Simulation summary

r2SCAN+D3(BJ) predicts that Mo₂ReS₈W [#8] (-3% strain applied along the [010] axis) has a maximum distance from Re to its first-shell neighbors of 2.395 angstrom and an average lateral strain of 0.725 %.